DFT results

Q: What does r2SCAN give for an O atom (bonded to 2 In and 1 Zn; 3.28 Å from the defect) at an O vacancy holding one H (charge +1; as H on metal; the missing O was bonded to 3 In; nearest metals In at 2.1 Å, In at 2.3 Å, In at 2.5 Å, In at 3.1 Å and In at 3.2 Å) in amorphous In-Ga-Zn oxide (In:Ga:Zn = 4:1:1) (remark: not checked against measurements; a learned potential made the glass; without the cell's charged background, about 0.2 eV higher per unit of positive charge; with the core hole its sign may differ)?
A: The initial-state O 1s binding energy relative to the average for oxygen in the defect-free film is -0.15 eV and the initial-state O 1s core-level shift (CLS) from the same atom's binding energy in the pristine structure is 0.07 eV.